HSE06 predicts that boron on the phosphorus site (BP) (site 2 of 2) in orthorhombic CdP2 (1 of 16 replaced) has an energy of substitution of 2.12 eV.
LDA gives indium on the tin site (InSn) in Zn2Sn2PSb3 (No. 5) (1 of 8 replaced) (remark: doubtful: it includes the strain energy of another functional's geometry) an energy of substitution of -0.05 eV.
r²SCAN gives I substituting for Te (site 1 of 3) in Sr6SeTe5 (C2/m) (1 in 15) (remark: doubtful) an energy of substitution of 0.77 eV.
r²SCAN predicts that gold on the palladium site (AuPd) in MgSc4PdCu2 (No. 166) (1 of 4 replaced) has an energy of substitution of 0.04 eV.
BEEF-vdW gives fluorine on the oxygen site (FO) (4-fold site) in FeCu3O6 (No. 65) (1 of 18 replaced) (remark: not the ground state; doubtful: it includes the strain energy of another functional's geometry) an energy of substitution of -1.60 eV.
PBEsol predicts that selenium on the oxygen site (SeO) in La2Sc4Ge3O2 (No. 139) (1 of 6 replaced) (remark: doubtful: it relaxed to a cell whose proportions differ from the given one's by over 8%) has an energy of substitution of 4.84 eV.
HSE06+D3(BJ) predicts that Sb substituting for Mo in TaMoS3Te (P2/m) (1 in 4) has an energy of substitution of 4.36 eV.
LDA predicts that arsenic on the tellurium site (AsTe) (site 2 of 3) in Cd4HgSe2Te3 (No. 8) (1 of 9 replaced) (remark: doubtful: it includes the strain energy of another functional's geometry) has an energy of substitution of 0.93 eV.
MACE-MPA-0 (machine-learned potential) predicts that aluminum on the gold site (Al_{Au}) in A15 V3Au (No. 223) (1 of 8 replaced) has an energy of substitution of -0.72 eV.
r²SCAN predicts that Hf substituting for Lu in Lu2MnSe4 (I41/amd) (1 in 8) (remark: doubtful: it includes the strain energy of another functional's geometry) has an energy of substitution of 2.08 eV.
r²SCAN+D3(BJ) gives hafnium on the calcium site (Hf_{Ca}) in CaV2O5 (No. 11) (1 of 4 replaced) an energy of substitution of 0.75 eV.
r²SCAN+rVV10 predicts that rhodium on the hafnium site (RhHf) in cubic Hf3N4 (No. 220) (1 of 12 replaced) has an energy of substitution of 7.14 eV.
optB88-vdW predicts that oxygen on the nitrogen site (O_{N}) (next to 3 Nb and 3 V) in Hf2NbVN4 (No. 156) (1 of 16 replaced) (remark: doubtful: it includes the strain energy of another functional's geometry) has an energy of substitution of -1.06 eV.
PBEsol predicts that silicon on the carbon site (SiC) (next to 3 Ta and 3 Zr) in Zr2Ta2WC5 (No. 12) (1 of 15 replaced) has an energy of substitution of 3.12 eV.
LDA gives cadmium on the mercury site (CdHg) in Rb2NaHgF6 (No. 225) (1 of 4 replaced) (remark: doubtful: it includes the strain energy of another functional's geometry) an energy of substitution of -1.67 eV.
PBEsol gives S substituting for O (site 2 of 2) in LiC2HO2 (P-1) (1 in 16) (remark: doubtful: the cell isn't fully relaxed) an energy of substitution of 3.09 eV.
r²SCAN predicts that copper on the cobalt site (Cu_{Co}) in TiVMoCo (No. 99) (1 of 8 replaced) has an energy of substitution of 0.22 eV.
r²SCAN predicts that palladium on the platinum site (PdPt) (10-fold site) in MoPt2Si3 (No. 26) (1 of 8 replaced) has an energy of substitution of 0.31 eV.
SOGGA predicts that gallium on the zinc site (GaZn) in MgAgZn2 (No. 139) (1 of 16 replaced) (remark: doubtful: it includes the strain energy of another functional's geometry) has an energy of substitution of 0.02 eV.
vdW-DF-cx gives arsenic on the tin site (AsSn) (site 3 of 3) in AuCuSn2 (No. 2) (1 of 12 replaced) (remark: doubtful: it includes the strain energy of another functional's geometry) an energy of substitution of 0.52 eV.
LDA gives aluminum on the zinc site (AlZn) (site 2 of 3) in Zn3S2Se (No. 4) (1 of 12 replaced) (remark: doubtful: it includes the strain energy of another functional's geometry) an energy of substitution of 1.09 eV.
r²SCAN gives lead on the aluminum site (PbAl) (next to 7 Al, 6 Fe and 1 La) in LaFe5Al7 (No. 5) (1 of 14 replaced) (remark: doubtful: it includes the strain energy of another functional's geometry) an energy of substitution of 1.34 eV.
PET-OMat-S (machine-learned potential) gives antimony on the germanium site (SbGe) in La2Rh3Ge (No. 194) (1 of 6 replaced) an energy of substitution of -0.04 eV.
optPBE-vdW gives vanadium on the manganese site in CrMnAs (No. 129) (1 of 8 replaced) (remark: doubtful: it includes the strain energy of another functional's geometry) an energy of substitution of -0.32 eV.